When a neutral vacancy on the Te sublattice (VTe) in HfTiSe₂Te₂ (P3̄m1) (54-atom cell, from the pure elements) is calculated with r2SCAN (remark: doubtful: it includes the strain energy of another functional's geometry), the defect formation energy is 2.66 eV.
When a neutral Mn antisite on the Ta site (Mn(Ta)) in TaVMn₂Ir₂Al₂ (P4̄m2) (32-atom cell, from the pure elements) is calculated with SCAN+rVV10 (remark: doubtful: it includes the strain energy of another functional's geometry), the defect formation energy is 2.66 eV.
We ran HSE06 on a neutral Cd antisite on the Zn site (CdZn) (site 2 of 3) in CdZn₃Te₄ (P1) (32-atom cell, from the pure elements) (remark: doubtful: it includes the strain energy of another functional's geometry) and found that its defect formation energy is 0.09 eV.
When a neutral vacancy on the Zn sublattice (VZn) (site 1 of 2) in Mg₃Cd₂Zn₂O₇ (Cm) (42-atom cell, from the pure elements) is calculated with HSE06 (remark: doubtful: it includes the strain energy of another functional's geometry), the defect formation energy is 7.18 eV.
When a neutral Mo vacancy in MoNi7 (Fm-3m) (32-atom cell, Ni-rich) is calculated with SevenNet-0 (machine-learned potential), the defect formation energy is 1.58 eV.
We ran PBEsol on a neutral Pt antisite on the Rh site (PtRh) in Ca₆RhPt (P3̄1c) (32-atom cell, from the pure elements) and found that its defect formation energy is -1.20 eV.
We ran r2SCAN on a neutral Mo antisite on the Nb site (MoNb) in Nb₃Mo₅ (Im3̄m) (32-atom cell, Nb-rich) and found that its defect formation energy is 0.41 eV.
When a neutral vacancy on the Pt sublattice (VPt) (site 2 of 2) in TiPt₃Se₈ (P3̄m1) (36-atom cell, from the pure elements) is calculated with PET-MAD-S 1.6 (machine-learned potential) (remark: doubtful: it includes the strain energy of another functional's geometry), the defect formation energy is 3.63 eV.
When a neutral C interstitial in WPtAl (I-4m2) (24-atom cell, from the pure elements) is calculated with PBEsol, the defect formation energy is 1.19 eV.
We ran r2SCAN on a neutral vacancy on the Mo sublattice (VMo) in TaNb₆MoC₄ (P3m1) (48-atom cell, from the pure elements) and found that its defect formation energy is 4.15 eV.
When a neutral Te antisite on the Pb site (TePb) in Pb₂CdSe₂Te (P3̄m1) (24-atom cell, from the pure elements) is calculated with r2SCAN, the defect formation energy is 1.84 eV.
When a neutral S interstitial in RbHS (Cmcm) (24-atom cell, from the pure elements) is calculated with WC (remark: doubtful: it includes the strain energy of another functional's geometry), the defect formation energy is 0.28 eV.
When a neutral Cr antisite on the Cu site (CrCu) in Zr₂CrIr₂CuAl₂ (P4̄m2) (32-atom cell, from the pure elements) is calculated with PBEsol, the defect formation energy is 0.88 eV.
We ran PBEsol on a neutral vacancy on the Ge sublattice (VGe) (5-fold site) in Sr₂Pd₄Ge₃Si (P4̄m2) (30-atom cell, from the pure elements) and found that its defect formation energy is 1.99 eV.
We ran MACE-MPA-0 (machine-learned potential) on a neutral Zn vacancy (9-fold site) in Ca3Au2Zn9 (C2/m) (28-atom cell, from the pure elements) and found that its defect formation energy is 0.69 eV.
We ran HSE06 on a neutral vacancy on the Sc sublattice (VSc) in MgSc₂In (Cmcm) (32-atom cell, from the pure elements) (remark: doubtful: it includes the strain energy of another functional's geometry) and found that its defect formation energy is 1.49 eV.
When a neutral vacancy on the N sublattice (VN) (site 5 of 6) in HfTa₃N₆ (P2₁/m) (40-atom cell, from the pure elements) is calculated with HSE06 (remark: doubtful: it includes the strain energy of another functional's geometry), the defect formation energy is 2.71 eV.
When a neutral vacancy on the Ca sublattice (VCa) in CaCoGa₄ (Pmma) (24-atom cell, from the pure elements) is calculated with HSE06 (remark: doubtful: it includes the strain energy of another functional's geometry), the defect formation energy is 2.80 eV.
When a neutral Sn-on-Ga antisite (4-fold site) in Ca2Au4Ga3Sn (P-4m2) (30-atom cell, from the pure elements) is calculated with HSE06 (remark: doubtful: it includes the strain energy of another functional's geometry), the defect formation energy is 0.28 eV.
When a neutral vacancy on the Na sublattice (VNa) in Na₂TiF₆ (P3̄1m) (27-atom cell, from the pure elements) is calculated with r2SCAN, the defect formation energy is 7.14 eV.
We ran PET-MAD-S 1.6 (machine-learned potential) on a neutral Ti antisite on the Mo site (TiMo) (site 2 of 4) in a sheet of TiMo₄S₈Se₂ (30-atom cell, from the pure elements) and found that its defect formation energy is -0.89 eV.
We ran BEEF-vdW on a neutral vacancy on the Ga sublattice (VGa) (5-fold site) in SrNiGa₃ (I4mm) (25-atom cell, from the pure elements) (remark: doubtful: it includes the strain energy of another functional's geometry) and found that its defect formation energy is 1.29 eV.
We ran r2SCAN on a neutral vacancy on the Ge sublattice (VGe) (site 2 of 3) in Ge₃Si (Pmc2₁) (32-atom cell, Ge-rich) (remark: doubtful: a label or description may not fit the structure that was computed) and found that its defect formation energy is 2.97 eV.
We ran PBEsol on a neutral vacancy on the Mo sublattice (VMo) (next to 6 Mo and 2 W) in W₅Mo₃ (Pmm2) (32-atom cell, W-rich) and found that its defect formation energy is 3.38 eV.
When a neutral vacancy on the Au sublattice (v(Au)) (next to 12 Au) in VAu₄ (Fmmm) (30-atom cell, V-rich) is calculated with r2SCAN, the defect formation energy is 0.44 eV.
When a neutral vacancy on the O sublattice (VO) (next to 6 Sc) in Sc₃ZrO (Cm) (30-atom cell, from the pure elements) is calculated with PBEsol, the defect formation energy is 6.05 eV.
We ran r2SCAN on a neutral vacancy on the Zn sublattice (VZn) (site 3 of 5) in Ca₂Zn₇Al (P4̄m2) (30-atom cell, from the pure elements) and found that its defect formation energy is 1.39 eV.
When a neutral Se vacancy (site 4 of 4) in Hf2ZrSnSe8 (P2/m) (24-atom cell, from the pure elements) is calculated with optB88-vdW (remark: doubtful: it includes the strain energy of another functional's geometry), the defect formation energy is 3.91 eV.
When a neutral vacancy on the Ca sublattice (VCa) in LiCaCl₃ (R3c) (40-atom cell, from the pure elements) is calculated with HSE06 (remark: doubtful: it includes the strain energy of another functional's geometry), the defect formation energy is 11.17 eV.
We ran HSE06 on a neutral Ti vacancy in Ti2MoPd (Fm-3m) (32-atom cell, from the pure elements) (remark: doubtful: it includes the strain energy of another functional's geometry) and found that its defect formation energy is 3.92 eV.
When a neutral vacancy on the As sublattice (VAs) in CsAsH (C2/m) (54-atom cell, from the pure elements) is calculated with WC (remark: doubtful: it includes the strain energy of another functional's geometry), the defect formation energy is 1.68 eV.
We ran MACE-MPA-0 (machine-learned potential) on a neutral Ge vacancy (site 1 of 5) in Ge5Si7C4 (P1) (32-atom cell, from the pure elements) (remark: doubtful: a label or description may not fit the structure that was computed) and found that its defect formation energy is -0.31 eV.